Computed values

Formula	Space group	Theory	Remark	Result
CaClI	No. 12	PBEsol+D3	-	minimum optical phonon frequency ω_min at the Γ point (imaginary modes negative) 37.74 1/cm
Pb3S2Se	C2/c	PET-OMat-S (machine-learned potential)	-	B0 49 GPa
Zr2TaNbO8F2	No. 3	DD-RSH-CAM	-	theoretical energy gap 6.20 eV
MgInGa4Se8	No. 216	r2SCAN	without LO-TO splitting	top zone-centre optical mode 278 1/cm